Calculated properties

Formula, Method, Remark, W_sep [J/m^2]
cubic TaC(100) on a cubic BeSe(100) substrate, r²SCAN+rVV10, this method failed a lab check: work of separation, 1.28